Computed values

* CdCl2-type NiO2, two-dimensional crystal, 1 monolayer: rVV10 conduction band minimum below the vacuum level 7.03 eV
* FePd7 in Fm-3m, neutral Pd vacancy (next to 12 Pd), 32-atom cell: r2SCAN DOS near E_F (about ±0.4 eV) 0.984 states/eV per atom, near-E_F spin polarization -44.98 %, total spin magnetic moment of the cell 23.91 μB, largest local spin magnetic moment μ_spin 3.626 μB
* MnPd4CuNi3 in Fmm2: MACE-MPA-0 (machine-learned potential) B_0 161 GPa
* Cd3S2Se(010) in Fdd2, d_slab = 18.8 Å: LDA ionization potential 5.91 eV
* RuIrO4 in Cmmm, substitutional Cl on the O site (Cl_O) (next to 2 Ir and 1 Ru), substituted fraction x = 1/16: PBEsol DOS near E_F (about ±0.4 eV) 0.513 states/eV per atom
* FrLuSe2(11-20) in R-3m, d_slab = 10.3 Å: mBEEF calculated band-gap energy 2.23 eV
* SnPtSe4 in P-3m1, Sb substituting for Se (site 4 of 4), 1 in 24: rVV10 lattice constant a 3.901 Å, lattice constant c 21.98 Å, doped-site bond distance d_avg, averaged over the 3 nearest neighbours 2.956 Å, volume change per atom -0.258 %
* Ca3Ti5SbO12 in Cm, close pair: r2SCAN DOS near E_F (about ±0.4 eV) 0.292 states/eV per atom, pair association energy (negative favors association) -1.141 eV
* Sc3VRu4 in R-3m, substitutional W on the vanadium site (W_V), substituted fraction x = 1/4: HSE06 energy of substitution 0.04 eV
* MoPt6Ni5 in Cmmm: HSE06 DOS near E_F (about ±0.4 eV) 0.434 states/eV per atom, near-E_F spin polarization -14.97 %, largest local spin magnetic moment μ_spin 1.060 μB
* Ni12AlAs3 in P4/mmm, substitutional Co on the Ni site (Co_Ni) (site 3 of 5), with 4.17% cobalt: HISS DOS near E_F (about ±0.4 eV) 0.391 states/eV per atom
* AgOF in C2/m: r2SCAN-L (remark: doubtful: it includes the strain energy of another functional's geometry) ΔH_f -0.67 eV per atom
* KCNS in Pbcm, (010) surface, 9.9 Å film: HSE06@PBE ionization potential 6.66 eV
* wurtzite MgS in P63mc, (11-20) surface, 10.1 Å film: HSE06 conduction band minimum below the vacuum level 2.63 eV
* MgSc2Au in P4/mmm: vdW-DF-C09 DOS near E_F (about ±0.4 eV) 0.726 states/eV per atom
* Sn5GeSe6(010) in C2/m, d_slab = 12.5 Å: HSE06 calculated band-gap energy 1.12 eV
* Rb2CuTaSe4(010) in Fddd, d_slab = 10.4 Å: r2SCAN conduction band minimum below the vacuum level 3.15 eV
* Fr2AgBiCl6 in Fm-3m, Mg substituting for Bi, 1 in 4: r2SCAN lattice constant a 10.71 Å, volume change per atom -3.947 %
* ZrNb4Mn5(110) in P4/mmm, d_slab = 4.3 Å: HSE06 (remark: doubtful) work function 4.15 eV
* HfMnIrRh in F-43m: PBEsol+SOC DOS near E_F (about ±0.2 eV) 0.328 states/eV per atom, largest local spin magnetic moment μ_spin 3.775 μB, maximum absolute m_orb over all atomic sites 0.042 μB
* Ti2FePtSb2 in I-42d, (110) surface, 4.3 Å film: vdW-DF3-opt2 (remark: doubtful: it includes the strain energy of another functional's geometry) surface energy 1.65 J/m²
* CsNa2As in Pmmn, Cd substituting for Na, 1 in 16: r2SCAN (remark: doubtful: the moment doesn't fit the electron count, so bands are partly filled on this k-mesh) total spin magnetic moment of the cell 0.750 μB, largest local spin magnetic moment μ_spin 0.101 μB
* Mg2Ag3In in Cmmm: LDA (remark: doubtful: it includes the strain energy of another functional's geometry) ΔH_f -0.21 eV per atom
* Ba2AuP in R3m, (11-20) surface, 6.8 Å film: r2SCAN ionization potential 3.02 eV